Simulation summary

O vacancy with 2 N in place of 2 O beside it near the interface of amorphous Al₂O₃ on amorphous InGaZnO₄, at a depth of 2.0 Å in amorphous Al₂O₃ from interface 1 | HISS (remark: one site in one model; includes a wider rearrangement of the stack; the same calculation in HSE06 missed its lab check) | transition level above valence band of amorphous InGaZnO4 (+3/+1): 2.14 eV
Ga vacancy with added 3 H near the interface of amorphous SiO2 on amorphous InGaZnO4 (model 2), at a depth of 2.4 Å in amorphous InGaZnO₄ from interface 1 | HSE06 (remark: one site in one model; a metastable level; includes a wider rearrangement of the stack; an unsure charge correction; this method missed its lab check) | transition level above valence band of amorphous InGaZnO4 (+4/+3): 1.27 eV | transition level above valence band of amorphous InGaZnO4 (+3/+2): 1.03 eV